DFT results

DFT (r2SCAN) gives the (001) face of RbH2I3O9 (P1) (terminated by O (out of HO2) over H, from the bulk band edges) an electron affinity of 3.36 eV.
DFT (r2SCAN) predicts that the (0001) face of SrZn2P2 (P-3m1) (terminated by Zn over P, from the bulk band edges) has an electron affinity of 3.56 eV.
hybrid DFT (HSE06) predicts that the (010) face of Ba2LaAlTe5 (Cmc2_1) (terminated by LaTe over Te, from the bulk band edges) has an electron affinity of 3.60 eV.
DFT (r2SCAN) gives the (0001) face of BaHfV2O8 (P-3m1) (terminated by a half-occupied layer of Ba over O, from the bulk band edges) an electron affinity of 2.34 eV.
hybrid DFT (HSE06) predicts that the (010) face of K2AgTaS4 (Fddd) (terminated by 2 S over K2AgTa, from the bulk band edges) has an electron affinity of 2.79 eV.
r²SCAN+rVV10 gives the (010) face of Sb4Se3S3 (Pmc2_1) (terminated by S over Sb, S, Se and Sb, from the bulk band edges) an electron affinity of 4.98 eV.
DFT (r2SCAN) predicts that the (001) face of hafnium disulphide (HfS2) (P2_1/m) (terminated by S over Hf, from the bulk band edges) has an electron affinity of 5.44 eV.
DFT (r2SCAN) gives the (100) face of neodymium oxyhydride (NdHO) (P4/nmm) (terminated by Nd2H2O2 over HO, from the bulk band edges) (remark: 4f levels left out) an electron affinity of 1.74 eV.
hybrid DFT (HSE06) predicts that the (110) face of Cu2Al2Te3Se (C2) (terminated by Cu over Te and Cu, from the bulk band edges) has an electron affinity of 3.35 eV.
r²SCAN+rVV10 predicts that the (201) surface of Al4(P2S6)3 (C2) (ending in 2 S (out of 3 S) over P, 3 S, Al, S (out of 3 S) and P, from the bulk band edges) has an electron affinity of 4.16 eV.
hybrid DFT (HSE06) gives the (010) face of beta-nickel(II) oxalate (terminated by 2 O over C, from the bulk band edges) an electron affinity of 4.24 eV.
DFT (r2SCAN) gives the (0001) face of Tm6ReO12 (R-3) (terminated by 3 O over 3 O and 3 Tm, from the bulk band edges) (remark: 4f levels left out) an electron affinity of 3.85 eV.
hybrid DFT (HSE06) predicts that the (110) face of Pb3SnTe4 (P4/mmm) (terminated by Pb3SnTe4 over Pb3SnTe4, from the bulk band edges) has an electron affinity of 3.62 eV.
hybrid DFT (HSE06) predicts that the (21-30) face of zinc(II) oxide (ZnO) (P6_3mc) (terminated by ZnO (out of Zn3O3) over Zn2O2 (out of Zn3O3) and Zn2O2, from the bulk band edges) has an electron affinity of 4.48 eV. When ZnO (wurtzite, P63mc) is measured, the electron affinity is 4.35 eV.
hybrid DFT (HSE06) predicts that the (001) face of thallium tetrathiophosphate (Tl3PS4) (Pnma) (terminated by S over 2 Tl, from the bulk band edges) has an electron affinity of 2.63 eV.
DFT (r2SCAN) predicts that the (10-12) face of CaZn2As2 (P-3m1) (terminated by As over Zn, from the bulk band edges) has an electron affinity of 3.59 eV.
DFT (r2SCAN) predicts that the (10-11) face of AgScS2 (P-3m1) (terminated by a half-occupied layer of Ag over S, from the bulk band edges) has an electron affinity of 4.42 eV.
hybrid DFT (HSE06) gives the (101) face of CuSnIrS4 (Imma) (terminated by a half-occupied layer of Sn over Cu, from the bulk band edges) an electron affinity of 3.92 eV.
hybrid DFT (HSE06) predicts that the (10-11) face of SrMg2Bi2 (P-3m1) (terminated by Mg over Bi, from the bulk band edges) has an electron affinity of 2.73 eV.
hybrid DFT (HSE06) predicts that the (001) face of GdPS (Pnma) (terminated by S over S and Gd, from the bulk band edges) has an electron affinity of 4.86 eV.
r²SCAN+rVV10 predicts that the (001) face of BaIn2As2 (P2/m) (terminated by In over As, from the bulk band edges) has an electron affinity of 3.16 eV.
hybrid DFT (HSE06) gives the (103) face of La2Mn2O3Se2 (I4/mmm) (terminated by a half-occupied layer of MnO over Se, from the bulk band edges) an electron affinity of 2.22 eV.
hybrid DFT (HSE06) predicts that the (11-1) face of magnesium tungsten oxide (MgWO4) (P2/c) (terminated by O over O and MgWO2, from the bulk band edges) has an electron affinity of 4.48 eV.
hybrid DFT (HSE06) predicts that the (010) surface of C13H13AgN4O3S (P-1) (ending in H over 2 H and C, from the bulk band edges) has an electron affinity of 2.74 eV.